3R-tungsten disulphide [#160], 4.5 GPa; GW (G0W0 from PBE); computed bandgap 1.01 eV [measured: WS2 (3R, R3m) at ambient pressure: optical gap 2.07 eV]
tin(IV) sulfide (SnS2), 2D sheet, uniaxial strain εxx = +2%, x ∥ shortest lattice vector; PBEsol0; computed bandgap 2.94 eV
FeRh2Pd [P4mm], on the lattice of FeCo2Pd; DFT-PBE; computed bandgap 0.00 eV
MoNb3O8 [#21], uniaxially strained by +1.5% along [001], zero transverse strain; DFT-PBE; computed bandgap 0.00 eV
HfO8Ti3 [#12], uniaxially strained by +1.5% along [001], zero transverse strain; optB86b-vdW; computed bandgap 1.89 eV
strontium nitride bromide (Sr2NBr) [#166]; DFT-PBEsol; computed bandgap 1.71 eV
CoGe4Ni2Ti [#6], biaxially strained by +1% in the (100) plane; DFT-PBEsol; computed bandgap 0.00 eV
Ge3O8Si [#5], under uniaxial strain of +3% in the [100] direction; HSE06@PBE; computed bandgap 5.46 eV
Li12Bi4SO11 [Amm2], on the lattice of Li12Au4SO11; DFT-PBEsol; computed bandgap 0.00 eV
rock-salt SnTe [Fm-3m]; DFT-HSE06; computed bandgap 0.20 eV [measured: band gap 0.18 eV]
antiperovskite AlCLa3, biaxially strained by -3% in the (001) plane; PBE+D3(BJ); computed bandgap 0.00 eV
N2Zr3 [#167], applied [0001]–[1-100] shear of +2.4%; DFT-PBE; computed bandgap 0.00 eV
Sr4SbNbO8 [C2/m]; DFT-PBE; computed bandgap 0.00 eV
KNaZn2F6 [Fm-3m], +3% uniaxial strain along [001], other dimensions held; DFT-PBE; computed bandgap 3.31 eV
Au7Bi3In3Sn2 [#156], biaxially strained by -1% in the (0001) plane; DFT-PBE; computed bandgap 0.00 eV
cubic rubidium hexabromostannate; HSE06@PBE; computed bandgap 2.32 eV